Computed values

SrAg2SiTe3Se in P1 | SG4 | volume per atom 28 Å3/atom
AgHfMgTi in Cmm2 | MACE-MPA-0 (machine-learned potential) | modulus of rigidity (Hill average) 40.41 GPa | VRH Young's modulus 104.2 GPa | stiffness matrix element C11 148.9 GPa | stiffness matrix element C12 28.03 GPa | stiffness matrix element C13 70.43 GPa | stiffness matrix element C33 103.4 GPa
CGaMo2 MAX phase, hafnium on the molybdenum site, 1-in-16 replacement | HSEsol | density of electronic states g(E) within roughly 0.4 eV on either side of the Fermi level 0.449 states/eV per atom
MgSn5Te6 in C2/m | HISS | calculated lowest direct bandgap 0.749 eV | direction-averaged hole mass mh (harmonic mean) 0.106 m_0
Sc6CoNiIn4 in I4/mmm | r²SCAN | density of electronic states g(E) within roughly 0.4 eV on either side of the Fermi level 0.539 states/eV per atom | DOS spin polarization near EF -16.40 % | maximum local spin moment 1.572 μ_B | mixing enthalpy with respect to P4/mmm Sc3CoIn2 and P4/mmm Sc3NiIn2 9.625 meV atom⁻¹
B4Ta3 in Immm, indium on the tantalum site (7-fold site), 1-in-15 replacement | HSE06 | density of electronic states g(E) within roughly 0.4 eV on either side of the Fermi level 0.208 states/eV per atom
CrCu2Pt9 in P4/mmm | GAM | density of electronic states g(E) within roughly 0.4 eV on either side of the Fermi level 1.031 states/eV per atom | DOS spin polarization near EF 18.82 % | maximum local spin moment 2.926 μ_B
Fe2Pt3Ni in P4/mmm | EAM (force field) | modulus of rigidity (Hill average) 55.75 GPa | VRH Young's modulus 153.8 GPa | stiffness matrix element C11 313.3 GPa | stiffness matrix element C12 148.6 GPa | stiffness matrix element C13 195.2 GPa | stiffness matrix element C33 223.0 GPa